Simulation summary

A Ga atom (bonded to 4 O at 1.83 to 1.89 Å) in non-crystalline InGaZnO4 (quenched sample no. 3, free of defects) was studied in r2SCAN with semicore states (remark: such values missed their lab check; a learned potential made the glass), where its ⁷¹Ga C_Q equals 20.1 MHz.